Within GGA-PBEsol, La₃Y (space group Pm-3m) (remark: doubtful) is found to have a ΔE_mix vs. Fm-3m La and Fm-3m Y of -3.690 meV per atom.